Simulation summary

formula & symmetry & functional & remark & ΔE_mix vs. P63/mmc SiO2 and P63/mmc GeO2 [meV atom⁻¹] \\
\hline
ordered Si0.5Ge0.5O2 & #186 & SevenNet-0 (machine-learned potential) & doubtful: the cell and its end members may not have kept one structure & 2.124 \\
ordered Si0.75Ge0.25O2 & #156 & PBEsol & doubtful: it includes the strain energy of another functional's geometry & 9.887 \\
ordered Si0.25Ge0.75O2 & #156 & SevenNet-0 (machine-learned potential) & doubtful: the cell and its end members may not have kept one structure & 9.115 \\